First-principles data

Formula	Space group	Case	Theory	Remark	Result
monoclinic LaZnAl	C2/m, no. 12	-	PBEsol	-	mean density of states in a window of roughly ±0.2 eV centred on E_F 0.509 states/eV per atom
tetragonal Ca2YAg	P4mm, no. 99	-	MS-B86bl	-	mean density of states in a window of roughly ±0.4 eV centred on E_F 1.012 states/eV per atom
cubic perovskite BaMoO3	Pm-3m, no. 221	-	WC	-	mean density of states in a window of roughly ±0.4 eV centred on E_F 0.392 states/eV per atom
orthorhombic Ti2N2S (010) surface	Cmc21, no. 36	8.9 Å slab	r2SCAN	-	surface energy σ 1.26 J m⁻²
hexagonal Nb2BAs (11-20) surface	P63/mmc, no. 194	6.7 Å slab	PBEsol	-	workfunction 4.22 eV
BaZrN2	-	film, in (100) orientation,, approx. thickness 10 Å, Ca instead of the outermost Ba	vdW-DF3-opt2	-	theoretical E_g (direct) 1.129 eV
tetragonal BaAg3In4	P4/mmm, no. 123	substitutional rubidium impurity at the barium site (RbBa), 1 of 4 replaced	MACE-MPA-0 (machine-learned potential)	-	ΔE_sub 1.39 eV
triclinic ordered Si0.5Ge0.5	P-1, no. 2	neutral germanium-site vacancy (VGe) (next to 2 Ge and 2 Si), 32-atom supercell	optB88-vdW	-	theoretical occupied-unoccupied gap 0.000 eV
tetragonal Mg5Pd4Ni (101) surface	P4/mmm, no. 123	11.8 Å slab	BEEF-vdW	doubtful	workfunction 3.96 eV
tetragonal VMo4GeSi2 (101) surface	I4/mcm, no. 140	4.3 Å slab	HSEsol	doubtful: it includes the strain energy of another functional's geometry	surface energy σ 2.34 J m⁻²
rhombohedral CdHg2Zn2Se5	R3m, no. 160	-	r2SCAN+rVV10	-	atomic volume 26.1 A^3/atom
tetragonal La2FeAlO6	I4/m, no. 87	-	WC	not the ground state	net magnetization 0.50 μ_B/atom
tetragonal SrMgPdSi2 (100) surface	I-4m2, no. 119	8.5 Å slab	HSE06	-	theoretical E_gap 0.00 eV
trigonal ordered In0.375Ga0.625Sb	P3m1, no. 156	-	HSE06	-	theoretical widest band gap in the vicinity of the Fermi level 0.248 eV; theoretical occupied-unoccupied gap 0.248 eV
hexagonal Ru2B3	P63/mmc, no. 194	substitutional gallium impurity at the boron site (GaB) (3-fold site), 2.38% Ga-doped	r2SCAN	-	mean density of states in a window of roughly ±0.4 eV centred on E_F 0.192 states/eV per atom
SrLa5Ag6	-	film, in (010) orientation,, film thickness ~8 Å, {110}-oriented with respect to the parent cubic axes, Mg in place of the outermost Ag	vdW-DF-cx	-	workfunction 2.97 eV